DFT-PBEsol gives Pt in the symmetric tilt Σ3(112)/[1-10] GB of fcc Cu (1 solute atom per 0.63 nm²) (remark: the same calculation in r2SCAN missed its lab check) a min E_seg vs. substitutional solute in bulk Cu (E_seg < 0: segregation favored) of -0.14 eV.